Calculated properties

| crystal | symmetry | case | theory | result |
|---|---|---|---|---|
| Zr3Ru4Ga | R-3m, no. 166 | - | OFR2 | density of electronic states g(E) within roughly 0.4 eV on either side of the Fermi level 0.407 states/eV per atom |
| ScMnPt2 | P4/mmm, no. 123 | neutral Mn antisite on the Sc site, 32-atom host supercell | PBEsol | density of electronic states g(E) within roughly 0.4 eV on either side of the Fermi level 0.497 states/eV per atom; electron spin polarization in an energy window around EF -60.03 %; total spin magnetic moment of the cell 36.23 μB; largest local spin magnetic moment μ_spin 3.933 μB |
| Sc3NiCu2 | Cmmm, no. 65 | neutral Sc antisite on the Ni site, 24-atom host supercell | HSE06 | density of electronic states g(E) within roughly 0.4 eV on either side of the Fermi level 0.547 states/eV per atom |
| La3NiIn5 | P31m, no. 157 | Tl substituting for In (9-fold site), substitution level 1/15 | r²SCAN | density of electronic states g(E) within roughly 0.4 eV on either side of the Fermi level 0.505 states/eV per atom |
| Ba2SrAu | P4/mmm, no. 123 | neutral Au vacancy defect, 32-atom host supercell | HSE06 | density of electronic states g(E) within roughly 0.4 eV on either side of the Fermi level 0.922 states/eV per atom |
| Ti3Sn | Pm-3m, no. 221 | Bi substituting for Sn, substitution level 1/8 | HSE06 | density of electronic states g(E) within roughly 0.4 eV on either side of the Fermi level 0.911 states/eV per atom |
| Al | I4/mmm, no. 139 | substitutional Ru atom, doped with 6.25% ruthenium | PBEsol | density of electronic states g(E) within roughly 0.4 eV on either side of the Fermi level 0.443 states/eV per atom |
| TiRh3 | Pm-3m, no. 221 | Au substituting for Rh, substitution level 1/24 | r²SCAN+SOC | density of electronic states g(E) within roughly 0.4 eV on either side of the Fermi level 0.798 states/eV per atom |